Calculated properties

formula	space group	system	theory	energy relative to the Cm order with 100% unlike pairs [meV/atom]
monoclinic CsIBr	Cm	Cm order with 25% unlike pairs	MACE-MPA-0 (machine-learned potential)	16.59